Computed values

Formula & Symmetry & Case & Method & Remark & Result \\
\hline
body-centered tetragonal indium metal & - & (1 0 0) surface, 8.4 Å film & PBEsol & doubtful & density of electronic states g(E) within roughly 0.2 eV on either side of the Fermi level 0.374 states/eV per atom \\
tetragonal ordered Ta$_{0.5}$Nb$_{0.5}$C & P4/mmm & (1 1 0) surface, 8.9 Å film & PBEsol & - & density of electronic states g(E) within roughly 0.2 eV on either side of the Fermi level 0.383 states/eV per atom \\
orthorhombic TiNbSi$_{4}$ & F222 & (1 1 0) surface, 8.4 Å film & rev-vdW-DF2 & - & density of electronic states g(E) within roughly 0.2 eV on either side of the Fermi level 0.464 states/eV per atom \\
rutile vanadium(IV) oxide & - & (1 0 0) surface, 9.1 Å film & PBE & - & density of electronic states g(E) within roughly 0.2 eV on either side of the Fermi level 0.649 states/eV per atom \\
monoclinic Ti$_{2}$CN & C2/m & (0 1 0) surface, 7.5 Å film & PBEsol & - & density of electronic states g(E) within roughly 0.2 eV on either side of the Fermi level 0.364 states/eV per atom \\
trigonal TaNbC & P3m1 & (11$\bar{2}$0) surface, 7.8 Å film & PBE & - & density of electronic states g(E) within roughly 0.2 eV on either side of the Fermi level 0.643 states/eV per atom \\
tetragonal strontium iron arsenide & I4/mmm & (1 0 1) surface, 11.1 Å film & PBEsol & - & density of electronic states g(E) within roughly 0.2 eV on either side of the Fermi level 0.651 states/eV per atom; spin polarization near the Fermi level -32.02 %; largest atomic spin magnetic moment 1.935 μB \\
WC-type niobium(III) nitride & - & (11$\bar{2}$0) surface, 4.4 Å film & r2SCAN+rVV10 & - & density of electronic states g(E) within roughly 0.2 eV on either side of the Fermi level 0.746 states/eV per atom \\